[HSE06+D3] InAl3Sb4 [#121]: calculated E_gap = 1.61 eV
[DFT-r2SCAN] beta-MoGe2, (101) facet: electron work function = 4.94 eV
[r²SCAN+rVV10] CaAg2SnO4 [C2/c], (22-1) surface: γ_surf = 0.97 J/m²
[DFT-r2SCAN] CoB [#63]: modulus of rigidity (G) = 163 GPa, modulus of elasticity in tension = 414 GPa